First-principles data

SCAN+rVV10 gives monoclinic Gd1 O12 Sc4 Y3 (space group Pm) (remark: doubtful: it includes the strain energy of another functional's geometry) an energy of mixing ΔE<sub>mix</sub> (reference states: GdScO<sub>3</sub> and YScO<sub>3</sub>, both in space group Pnma) of 0.385 meV/atom.